DFT results

Crystal	Symmetry	Case	Method	Result
NiCuAl2	P4/mmm	on the lattice of RuCuAl2	GGA-PBEsol	mean nearest-neighbor separation 2.565 Å; average distance from the Ni site to its 8 nearest neighbors 2.565 Å
VTi2NbSi8	Amm2	on the lattice of HfTi2NbSi8	GGA-PBEsol	mean nearest-neighbor separation 2.508 Å; average distance from the V site to its 10 nearest neighbors 2.666 Å
GaSbSe2Te	-	freestanding sheet, biaxial in-plane strain ε = +4.5%	GGA-PBE	mean nearest-neighbor separation 2.807 Å; vertical height h between the lowest and highest atoms 6.480 Å; shortest Sb nearest-neighbour distance 2.824 Å; maximum first-shell Sb–neighbour separation r_max 3.146 Å
ScGeGaTe4	-	freestanding sheet, in the ScGeSbTe4 lattice	GGA-PBEsol	mean nearest-neighbor separation 2.822 Å; vertical height h between the lowest and highest atoms 10.30 Å; average distance from the Ga site to its 6 nearest neighbors 2.847 Å
Tl12NFBr8	P4/m	+4.5% shear strain between [001] and [100]	GGA-PBE	mean nearest-neighbor separation 2.935 Å; shortest Br nearest-neighbour distance 3.245 Å; maximum first-shell Br–neighbour separation r_max 3.567 Å
LaFeGe	P-62m	in the ScFeGe lattice	GGA-PBEsol	mean nearest-neighbor separation 2.544 Å; average distance from the La site to its 15 nearest neighbors 2.996 Å
SiGe	Cm	+1.5% [001]/[010] shear strain	GGA-PBEsol	mean nearest-neighbor separation 2.391 Å; shortest Ge nearest-neighbour distance 2.395 Å; maximum first-shell Ge–neighbour separation r_max 2.453 Å
CrNbCN	R3m	in the TiNbCN lattice	GGA-PBE	mean nearest-neighbor separation 2.110 Å; average distance from the Cr site to its 6 nearest neighbors 2.173 Å
Cd2Sc2AlGaO8	Pm	on the lattice of Mg2Sc2AlGaO8	GGA-PBEsol	mean nearest-neighbor separation 1.909 Å; average distance from the Cd site to its 4 nearest neighbors 2.082 Å
Pr3Tl	Pm-3m	in the La3Tl lattice	GGA-PBE	mean nearest-neighbor separation 3.594 Å; average distance from the Pr site to its 12 nearest neighbors 3.594 Å
SO6I2	C2/c	+1.5% shear strain between [010] and [100]	PBE+D3(BJ)	mean nearest-neighbor separation 1.720 Å; shortest I nearest-neighbour distance 1.995 Å; maximum first-shell I–neighbour separation r_max 2.018 Å
TaInAs	C2	-	GGA-PBEsol	mean nearest-neighbor separation 2.663 Å; unit-cell parameter a 4.906 Å; c lattice constant 6.883 Å; β (conventional cell) 90.06 °; average distance from the In site to its 10 nearest neighbors 3.015 Å